| Formula | Symmetry | Functional | r²SCAN bandgap excluding SOC [eV] |
|---|---|---|---|
| RbBeBr$_3$ | C2/m, no. 12 | DFT-r2SCAN | 5.49 |